CdTlGaSe₂Te₂ in #5 by GGA-PBEsol → min. optical phonon freq. at Γ (imag. as negative) 41.23 cm-1
ordered Ba₀.₅Ca₀.₅ in #65 by WC → DOS within ~0.2 eV of EF 1.072 states/eV per atom, ⟨vF⟩ 3.316 10⁵ m/s, directionally averaged bare plasma frequency 2.982 eV